Calculations on NH<sub>2</sub>O⁻-induced splitting of GeH<sub>2</sub>(OH)-SiH<sub>3</sub> (SiGe model cluster) at its Ge–Si bond under aqueous conditions (1 M etchant, 3 more waters treated explicitly, associative channel) with PBE0-D3(BJ)/SMD//B3LYP-D4 (remark: this method missed its lab check) yield a Gibbs energy of the product complex relative to the separated reactants (25 °C) of 4.1 kJ/mol. With transition-state theory with Eckart tunneling on ωB97M-V//ωB97X-D3(BJ), we obtain for the gas-phase protolysis Ti(N(CH3)2)2Cl2 + CH3OH → Ti(N(CH3)2)(CH3O)Cl2 + HN(CH3)2 (remark: this method missed its lab check on rates; overstated, as the saddle lies below the reactants) a log10 of the rate constant in cm³ molecule⁻¹ s⁻¹ (100 °C, high-pressure limit) of -15.2, a log10 of the rate constant in cm³ molecule⁻¹ s⁻¹ (200 °C, high-pressure limit) of -15.2, a log10 of the rate constant in cm³ molecule⁻¹ s⁻¹ (300 °C, high-pressure limit) of -15.1 and a log10 of the rate constant in cm³ molecule⁻¹ s⁻¹ (400 °C, high-pressure limit) of -15.1. Calculations on I-covered InP(110) at a coverage of 5.4 I atoms/nm², starting from the clean surface (cell area 1.47 nm²) with r2SCAN+rVV10 (remark: a rebuilt layer, which a real surface needn't reach; from a provisional projection) yield a mean I-In ICOHP (added I bonded to 2 In) of -3.43 eV and a mean I-In bond order ICOBI (added I bonded to 2 In) of 0.63. With LAK on r2SCAN geometries, we obtain for an H atom (of a hydroxyl; nearest O at 1.010 and 1.49 Å; its O has Zn at 2.00 Å (which has 4 O), In at 2.16 Å (6 O), In at 2.29 Å (5 O)) at interstitial H (charge -1; as a hydroxyl; nearest metals Zn at 2.5 Å, Zn at 2.6 Å, Zn at 2.6 Å, Ga at 2.7 Å and In at 2.7 Å) in amorphous In-Ga-Zn oxide (In:Ga:Zn = 2:1:3) (remark: such values missed their lab check, which had only other elements; a learned potential made the glass; it may ionize in a larger cell; metals trap two of the electrons, and in HSE06 such forms are almost never as stable as charge +1) a quadrupole coupling C_Q of ²H of 0.166 MHz and a field-gradient asymmetry η of 0.01.